| crystal | space group | system | method | remark | result |
|---|---|---|---|---|---|
| cubic SrCaAgBi | F4̄3m, No. 216 | point defect Cu_Ag, 1/8 substitution | r2SCANh | doubtful | theoretical widest gap near the Fermi level 0.468 eV; theoretical gap between filled and empty levels 0.468 eV |
| monoclinic Zr₅TiN₆ | C2/m, No. 12 | point defect Hf_Zr (site 1 of 3), 1/15 substitution | r2SCAN+SOC | doubtful: it includes the strain energy of another functional's geometry | substitution energy 0.06 eV |
| tetragonal SrCa₂Al | P4mm, No. 99 | (110)-oriented surface, 10.9-Å-thick slab | AM05 | - | density of states within about 0.2 eV of the Fermi level 0.894 states/eV per atom |
| Zr4GaPN2 | P-6m2 | (11-20) surface, 5.0 Å film | DFT-r2SCAN | - | density of states within about 0.2 eV of the Fermi level 0.402 states/eV per atom |